Calculated properties

With TASK on r2SCAN geometries, we obtain for InGaZnO4 (R3m) containing 3.1×10²¹ cm⁻³ of S_O defects (6.25% of O sites) (crystal with Ga and Zn in separate layers, periodic array of neutral dopants, site beside 1 Ga and 3 Zn, at the undoped r2SCAN lattice, site symmetry 3m, no spin-orbit coupling) (remark: not checked against measurements; another form is close in energy, and other methods may prefer it) a conduction band velocity renormalization v/v_undoped at the nominal Fermi level for one electron per dopant (corrected for Brillouin-zone folding) of 1, an unfolded conduction-band spectral weight at the Fermi level expected for one electron per dopant of 91 %, a S-derived fraction of the conduction band (CB) at the nominal Fermi level for one electron per impurity of 2.4 % and a projection of the pristine host conduction band onto the atom the dopant replaces, at the Fermi energy assuming one electron per dopant of 2.4 %.

Calculations on Sr-doped ZnO (P63mc, 2.78% of Zn sites substituted, 1.2×10²¹ cm⁻³) (periodically repeated neutral dopants, lattice constants fixed at the undoped r2SCAN values, no SOC) with LAK on r2SCAN geometries (remark: not checked against measurements) yield a conduction band velocity renormalization v/v_undoped at the nominal Fermi level for one electron per dopant (corrected for Brillouin-zone folding) of 1, an unfolded conduction-band spectral weight at the Fermi level expected for one electron per dopant of 95 %, a Sr-derived fraction of the conduction band (CB) at the nominal Fermi level for one electron per impurity of 0.5 % and a projection of the pristine host conduction band onto the atom the dopant replaces, at the Fermi energy assuming one electron per dopant of 1.2 %.

With HSE06 on r2SCAN geometries, we obtain for SiGe (F-43m) with Sb on 3.12% of the Si sites (7.3×10²⁰ cm⁻³) (ordered alloy, periodic array of neutral dopants, at the undoped r2SCAN lattice, no spin-orbit coupling) (remark: not checked against measurements) a doped-to-undoped band velocity ratio at the Fermi surface, corrected for supercell band folding of 0.99, an unfolded spectral weight at the Fermi level of 91 %, a site-projected band weight on Sb (Fermi surface) of 5.7 % and a projected weight of the undoped band on the atom to be replaced, at the Fermi surface of 1.5 %.

Calculations on In2O3 (Ia-3) with Ge on 6.25% of the In sites (1.9×10²¹ cm⁻³) (periodic array of neutral dopants, site beside 6 O, at the undoped r2SCAN lattice, site symmetry -3, no spin-orbit coupling) with LAK on r2SCAN geometries (remark: not checked against measurements; another form is close in energy, and other methods may prefer it) yield a doped-to-undoped band velocity ratio at the Fermi surface, corrected for supercell band folding of 1, an unfolded spectral weight at the Fermi level of 95 %, a site-projected band weight on Ge (Fermi surface) of 3.4 % and a projected weight of the undoped band on the atom to be replaced, at the Fermi surface of 3.5 %.

With TASK on r2SCAN geometries, we obtain for Ge (Fd-3m) doped with 1.56 at.% substitutional Al (6.8×10²⁰ cm⁻³) (periodically repeated neutral dopants, lattice constants fixed at the undoped r2SCAN values, no SOC, L-point conduction band edge) (remark: not checked against measurements) a doped-to-undoped band velocity ratio at the Fermi surface, corrected for supercell band folding of 0.99, an unfolded spectral weight at the Fermi level of 96 %, a site-projected band weight on Al (Fermi surface) of 1.5 % and a projected weight of the undoped band on the atom to be replaced, at the Fermi surface of 1.6 %.

Calculations on In-substituted SiGe (F-43m, 3.7% In occupancy on the Ge site, 8.7×10²⁰ cm⁻³) (ordered alloy, neutral dopants in a periodic supercell, undoped r2SCAN lattice parameters, without SOC) with TASK on r2SCAN geometries (remark: not checked against measurements) yield a doped-to-undoped band velocity ratio at the Fermi surface, corrected for supercell band folding of 0.98, an unfolded spectral weight at the Fermi level of 79 %, a site-projected band weight on In (Fermi surface) of 9.5 % and a projected weight of the undoped band on the atom to be replaced, at the Fermi surface of 2.2 %.

Calculations on Si (Fd-3m) doped with 0.781 at.% substitutional C (3.9×10²⁰ cm⁻³) (periodically repeated neutral dopants, lattice constants fixed at the undoped r2SCAN values, no SOC) with TASK on r2SCAN geometries (remark: not checked against measurements) yield a conduction band velocity renormalization v/v_undoped at the nominal Fermi level for one electron per dopant (corrected for Brillouin-zone folding) of 0.97, an unfolded conduction-band spectral weight at the Fermi level expected for one electron per dopant of 91 %, a C-derived fraction of the conduction band (CB) at the nominal Fermi level for one electron per impurity of 1.8 % and a projection of the pristine host conduction band onto the atom the dopant replaces, at the Fermi energy assuming one electron per dopant of 0.8 %.

With DFT-r2SCAN, we obtain for Al-substituted SiGe (F-43m, 0.926% Al occupancy on the Ge site, 2.2×10²⁰ cm⁻³) (ordered alloy, neutral dopants in a periodic supercell, undoped r2SCAN lattice parameters, without SOC) (remark: not checked against measurements) a doped-to-undoped band velocity ratio at the Fermi surface, corrected for supercell band folding of 0.99, an unfolded spectral weight at the Fermi level of 95 %, a site-projected band weight on Al (Fermi surface) of 1.0 % and a projected weight of the undoped band on the atom to be replaced, at the Fermi surface of 0.6 %.

With HSE06 on r2SCAN geometries, we obtain for β-Ga2O3 (C2/m) with Ce on 4.17% of the Ga sites (1.6×10²¹ cm⁻³) (periodic array of neutral dopants, site beside 6 O, at the undoped r2SCAN lattice, site symmetry m, no spin-orbit coupling) (remark: not checked against measurements) a conduction band velocity renormalization v/v_undoped at the nominal Fermi level for one electron per dopant (corrected for Brillouin-zone folding) of 1, an unfolded conduction-band spectral weight at the Fermi level expected for one electron per dopant of 92 %, a Ce-derived fraction of the conduction band (CB) at the nominal Fermi level for one electron per impurity of 0.6 % and a projection of the pristine host conduction band onto the atom the dopant replaces, at the Fermi energy assuming one electron per dopant of 2.1 %.

With TASK on r2SCAN geometries, we obtain for cubic SiC (3C, F-43m) doped with 4.5×10²⁰ cm⁻³ Sn (0.926% of the C sites) (periodically repeated neutral dopants, lattice constants fixed at the undoped r2SCAN values, no SOC) (remark: not checked against measurements) a conduction band velocity renormalization v/v_undoped at the nominal Fermi level for one electron per dopant (corrected for Brillouin-zone folding) of 1, an unfolded conduction-band spectral weight at the Fermi level expected for one electron per dopant of 90 %, a Sn-derived fraction of the conduction band (CB) at the nominal Fermi level for one electron per impurity of 1.9 % and a projection of the pristine host conduction band onto the atom the dopant replaces, at the Fermi energy assuming one electron per dopant of 0.3 %.

With HSE06 on r2SCAN geometries, we obtain for β-Ga2O3 (C2/m) with H on 2.78% of the O sites (1.6×10²¹ cm⁻³) (periodic array of neutral dopants, site beside 3 Ga (1 of them tetrahedral), at the undoped r2SCAN lattice, site symmetry m, no spin-orbit coupling) (remark: not checked against measurements; another form is close in energy, and other methods may prefer it) a doped-to-undoped band velocity ratio at the Fermi surface, corrected for supercell band folding of 0.80, an unfolded spectral weight at the Fermi level of 74 %, a site-projected band weight on H (Fermi surface) of 0.7 % and a projected weight of the undoped band on the atom to be replaced, at the Fermi surface of 1.5 %.

Calculations on β-phase Ga2O3 (C2/m) at a doping level of 3.2×10²¹ cm⁻³ (Nb substituting for 8.33% of the Ga atoms) (neutral dopant in a periodic supercell, site coordinated by 6 O, undoped r2SCAN lattice parameters, Cs site symmetry, without SOC) with TASK on r2SCAN geometries (remark: not checked against measurements; dopant states pin the Fermi level, so the carrier count is an estimate) yield a conduction band velocity renormalization v/v_undoped at the nominal Fermi level for one electron per dopant (corrected for Brillouin-zone folding) of 0.95, an unfolded conduction-band spectral weight at the Fermi level expected for one electron per dopant of 90 %, a Nb-derived fraction of the conduction band (CB) at the nominal Fermi level for one electron per impurity of 3.1 % and a projection of the pristine host conduction band onto the atom the dopant replaces, at the Fermi energy assuming one electron per dopant of 4.1 %.

With DFT-r2SCAN, we obtain for bulk SnO2 (P42/mnm) in which S substitutes for 2.08 mol% of the O (dopant density 1.1×10²¹ cm⁻³) (periodic array of neutral dopants, at the undoped r2SCAN lattice, site symmetry m, no spin-orbit coupling) (remark: not checked against measurements; another form is close in energy, and other methods may prefer it) a conduction band velocity renormalization v/v_undoped at the nominal Fermi level for one electron per dopant (corrected for Brillouin-zone folding) of 1, an unfolded conduction-band spectral weight at the Fermi level expected for one electron per dopant of 96 %, a S-derived fraction of the conduction band (CB) at the nominal Fermi level for one electron per impurity of 1.7 % and a projection of the pristine host conduction band onto the atom the dopant replaces, at the Fermi energy assuming one electron per dopant of 1.0 %.

With DFT-r2SCAN, we obtain for SnO2 (P42/mnm) with Hf on 4.17% of the Sn sites (1.1×10²¹ cm⁻³) (periodic array of neutral dopants, at the undoped r2SCAN lattice, no spin-orbit coupling) (remark: not checked against measurements) a conduction band velocity renormalization v/v_undoped at the nominal Fermi level for one electron per dopant (corrected for Brillouin-zone folding) of 0.96, an unfolded conduction-band spectral weight at the Fermi level expected for one electron per dopant of 97 %, a Hf-derived fraction of the conduction band (CB) at the nominal Fermi level for one electron per impurity of 0.5 % and a projection of the pristine host conduction band onto the atom the dopant replaces, at the Fermi energy assuming one electron per dopant of 2.2 %.

Calculations on InGaZnO4 (R3m) containing 1.4×10²¹ cm⁻³ of Hf_Zn defects (11.1% of Zn sites) (crystalline, Ga and Zn in distinct layers, ordered neutral dopants, lattice constants fixed at pristine r2SCAN values, SOC neglected) with DFT-r2SCAN (remark: not checked against measurements) yield a doped-to-undoped band velocity ratio at the Fermi surface, corrected for supercell band folding of 1.01, an unfolded spectral weight at the Fermi level of 97 %, a site-projected band weight on Hf (Fermi surface) of 1.0 % and a projected weight of the undoped band on the atom to be replaced, at the Fermi surface of 1.1 %.

With LAK on r2SCAN geometries, we obtain for Ge (Fd-3m) with C on 1.85% of the Ge sites (8.1×10²⁰ cm⁻³) (periodic array of neutral dopants, at the undoped r2SCAN lattice, no spin-orbit coupling, conduction band edge taken at L) (remark: not checked against measurements; the doped cell is a semimetal) a conduction band velocity renormalization v/v_undoped at the nominal Fermi level for one electron per dopant (corrected for Brillouin-zone folding) of 0.90, an unfolded conduction-band spectral weight at the Fermi level expected for one electron per dopant of 77 %, a C-derived fraction of the conduction band (CB) at the nominal Fermi level for one electron per impurity of 5.0 % and a projection of the pristine host conduction band onto the atom the dopant replaces, at the Fermi energy assuming one electron per dopant of 1.9 %.

Calculations on 3C-SiC:B (F-43m, [B] = 3.0×10²¹ cm⁻³, 6.25% of C sites) (periodically repeated neutral dopants, lattice constants fixed at the undoped r2SCAN values, no SOC) with LAK on r2SCAN geometries (remark: not checked against measurements; the mass is rough, as the band is strongly mixed) yield a doped-to-undoped band velocity ratio at the Fermi surface, corrected for supercell band folding of 1.01.

Calculations on 3C-SiC:N (F-43m, [N] = 1.8×10²¹ cm⁻³, 3.7% of C sites) (periodically repeated neutral dopants, lattice constants fixed at the undoped r2SCAN values, no SOC) with HSE06 on r2SCAN geometries (remark: not checked against measurements) yield a doped-to-undoped band velocity ratio at the Fermi surface, corrected for supercell band folding of 1.01, an unfolded spectral weight at the Fermi level of 95 %, a site-projected band weight on N (Fermi surface) of 2.8 % and a projected weight of the undoped band on the atom to be replaced, at the Fermi surface of 1.2 %.

Calculations on InGaZnO4 (R3m) with Mg on 11.1% of the Zn sites (1.4×10²¹ cm⁻³) (crystal with Ga and Zn in separate layers, periodic array of neutral dopants, at the undoped r2SCAN lattice, no spin-orbit coupling) with HSE06 on r2SCAN geometries (remark: not checked against measurements) yield a conduction band velocity renormalization v/v_undoped at the nominal Fermi level for one electron per dopant (corrected for Brillouin-zone folding) of 0.99, an unfolded conduction-band spectral weight at the Fermi level expected for one electron per dopant of 100 %, a Mg-derived fraction of the conduction band (CB) at the nominal Fermi level for one electron per impurity of 0.2 % and a projection of the pristine host conduction band onto the atom the dopant replaces, at the Fermi energy assuming one electron per dopant of 0.9 %.

With DFT-r2SCAN, we obtain for Si3Ge (P-4m2) with Sb on 2.08% of the Si sites (7.5×10²⁰ cm⁻³) (ordered alloy, periodic array of neutral dopants, site beside 2 Si and 2 Ge, at the undoped r2SCAN lattice, site symmetry mm2, no spin-orbit coupling) (remark: not checked against measurements; another form is close in energy, and other methods may prefer it) a doped-to-undoped band velocity ratio at the Fermi surface, corrected for supercell band folding of 1, an unfolded spectral weight at the Fermi level of 98 %, a site-projected band weight on Sb (Fermi surface) of 4.8 % and a projected weight of the undoped band on the atom to be replaced, at the Fermi surface of 1.5 %.

Calculations on WS2 (2H polytype, P63/mmc) containing 5.7×10²⁰ P atoms per cm³ on 1.56% of its S lattice sites (layered bulk, neutral dopants in a periodic supercell, undoped r2SCAN+rVV10 lattice parameters, without SOC) with LAK on r2SCAN+rVV10 geometries (remark: not checked against measurements) yield a doped-to-undoped band velocity ratio at the Fermi surface, corrected for supercell band folding of 0.96, an unfolded spectral weight at the Fermi level of 82 %, a site-projected band weight on P (Fermi surface) of 4.9 % and a projected weight of the undoped band on the atom to be replaced, at the Fermi surface of 0.5 %.

Calculations on Ge (Fd-3m) doped with 1.85 at.% substitutional Sn (8.1×10²⁰ cm⁻³) (periodically repeated neutral dopants, lattice constants fixed at the undoped r2SCAN values, no SOC, L-point conduction band edge) with DFT-r2SCAN (remark: not checked against measurements) yield a conduction band velocity renormalization v/v_undoped at the nominal Fermi level for one electron per dopant (corrected for Brillouin-zone folding) of 1, an unfolded conduction-band spectral weight at the Fermi level expected for one electron per dopant of 99 %, a Sn-derived fraction of the conduction band (CB) at the nominal Fermi level for one electron per impurity of 1.5 % and a projection of the pristine host conduction band onto the atom the dopant replaces, at the Fermi energy assuming one electron per dopant of 1.9 %.

With LAK on r2SCAN geometries, we obtain for heavily arsenic-doped germanium (Fd-3m, 3.12% of sites substituted, 1.4×10²¹ cm⁻³) (periodically repeated neutral dopants, lattice constants fixed at the undoped r2SCAN values, no SOC, L-point conduction band edge) (remark: not checked against measurements) a doped-to-undoped band velocity ratio at the Fermi surface, corrected for supercell band folding of 0.99, an unfolded spectral weight at the Fermi level of 84 %, a site-projected band weight on As (Fermi surface) of 8.1 % and a projected weight of the undoped band on the atom to be replaced, at the Fermi surface of 3.1 %.

With TASK on r2SCAN geometries, we obtain for gallium-doped 4H-SiC (P6_3mc) containing 1.3×10²¹ cm⁻³ of substitutional Ga_C (2.78% of that sublattice) (ordered neutral h-site dopants, 4 Si neighbors, undoped-host lattice (r2SCAN), site sym. 3m, w/o SOC) (remark: not checked against measurements; another form is close in energy, and other methods may prefer it) a band velocity relative to the undoped band's (corrected for the array's band folding, valence band, at the level that one hole per dopant would reach) of 0.92, a retained spectral weight of the unfolded valence band at the energy corresponding to one hole per dopant of 73 %, a share of the band on Ga (valence band, at the level that one hole per dopant would reach) of 0.7 % and a share of the band on the replaced atom before doping (valence band, at the level that one hole per dopant would reach) of 2.1 %.

With HSE06 on r2SCAN geometries, we obtain for Ia-3 In2O3 containing 1.9×10²¹ Si atoms/cm³ in place of 6.25% of the In atoms (uncharged dopants in a regular array, each next to 6 oxygen atoms, r2SCAN lattice as before doping, point symmetry -3 at the dopant, SOC ignored) (remark: not checked against measurements; another form is close in energy, and other methods may prefer it) a doped-to-undoped band velocity ratio at the Fermi surface, corrected for supercell band folding of 1, an unfolded spectral weight at the Fermi level of 93 %, a site-projected band weight on Si (Fermi surface) of 1.3 % and a projected weight of the undoped band on the atom to be replaced, at the Fermi surface of 3.4 %.

With TASK on r2SCAN geometries, we obtain for β-Ga2O3 (C2/m) with Mo on 4.17% of the Ga sites (1.6×10²¹ cm⁻³) (periodic array of neutral dopants, site beside 6 O, at the undoped r2SCAN lattice, no spin-orbit coupling) (remark: not checked against measurements) a conduction band velocity renormalization v/v_undoped at the nominal Fermi level for one electron per dopant (corrected for Brillouin-zone folding) of 0.98, an unfolded conduction-band spectral weight at the Fermi level expected for one electron per dopant of 96 %, a Mo-derived fraction of the conduction band (CB) at the nominal Fermi level for one electron per impurity of 0.8 % and a projection of the pristine host conduction band onto the atom the dopant replaces, at the Fermi energy assuming one electron per dopant of 2.1 %.

With HSE06 on r2SCAN geometries, we obtain for Si (Fd-3m) doped with 0.781 at.% substitutional As (3.9×10²⁰ cm⁻³) (periodically repeated neutral dopants, lattice constants fixed at the undoped r2SCAN values, no SOC) (remark: not checked against measurements) a doped-to-undoped band velocity ratio at the Fermi surface, corrected for supercell band folding of 0.99, an unfolded spectral weight at the Fermi level of 90 %, a site-projected band weight on As (Fermi surface) of 3.6 % and a projected weight of the undoped band on the atom to be replaced, at the Fermi surface of 0.8 %.

With TASK on r2SCAN geometries, we obtain for Ga-substituted SiGe (F-43m, 0.926% Ga occupancy on the Si site, 2.2×10²⁰ cm⁻³) (ordered alloy, neutral dopants in a periodic supercell, undoped r2SCAN lattice parameters, without SOC) (remark: not checked against measurements) a doped-to-undoped band velocity ratio at the Fermi surface, corrected for supercell band folding of 0.99, an unfolded spectral weight at the Fermi level of 94 %, a site-projected band weight on Ga (Fermi surface) of 1.7 % and a projected weight of the undoped band on the atom to be replaced, at the Fermi surface of 0.4 %.

With HSE06 on r2SCAN geometries, we obtain for Ge (Fd-3m) with P on 3.12% of the Ge sites (1.4×10²¹ cm⁻³) (periodic array of neutral dopants, at the undoped r2SCAN lattice, no spin-orbit coupling, conduction band edge taken at L) (remark: not checked against measurements) a doped-to-undoped band velocity ratio at the Fermi surface, corrected for supercell band folding of 0.99, an unfolded spectral weight at the Fermi level of 89 %, a site-projected band weight on P (Fermi surface) of 7.4 % and a projected weight of the undoped band on the atom to be replaced, at the Fermi surface of 3.1 %.

With LAK on r2SCAN geometries, we obtain for 3C-SiC (F-43m) with Al on 0.926% of the C sites (4.5×10²⁰ cm⁻³) (periodic array of neutral dopants, at the undoped r2SCAN lattice, no spin-orbit coupling) (remark: not checked against measurements) a band velocity relative to the undoped band's (corrected for the array's band folding, valence band, at the level that one hole per dopant would reach) of 0.96, a retained spectral weight of the unfolded valence band at the energy corresponding to one hole per dopant of 82 %, a share of the band on Al (valence band, at the level that one hole per dopant would reach) of 0.2 % and a share of the band on the replaced atom before doping (valence band, at the level that one hole per dopant would reach) of 0.7 %.

With TASK on r2SCAN geometries, we obtain for Ge (Fd-3m) with Sn on 1.56% of the Ge sites (6.8×10²⁰ cm⁻³) (periodic array of neutral dopants, at the undoped r2SCAN lattice, no spin-orbit coupling, conduction band edge taken at L) (remark: not checked against measurements) a conduction band velocity renormalization v/v_undoped at the nominal Fermi level for one electron per dopant (corrected for Brillouin-zone folding) of 1, an unfolded conduction-band spectral weight at the Fermi level expected for one electron per dopant of 97 %, a Sn-derived fraction of the conduction band (CB) at the nominal Fermi level for one electron per impurity of 0.8 % and a projection of the pristine host conduction band onto the atom the dopant replaces, at the Fermi energy assuming one electron per dopant of 1.6 %.

With HSE06 on r2SCAN geometries, we obtain for P6_3mc GaN with a substitutional Be_Ga concentration of 9.2×10²⁰ cm⁻³ (2.08% of Ga sites) (periodically repeated neutral dopants, lattice constants fixed at the undoped r2SCAN values, no SOC) (remark: not checked against measurements) a doped-to-undoped band velocity ratio at the Fermi surface, corrected for supercell band folding of 1.05, an unfolded spectral weight at the Fermi level of 94 %, a site-projected band weight on Be (Fermi surface) of 0.5 % and a projected weight of the undoped band on the atom to be replaced, at the Fermi surface of 0.5 %.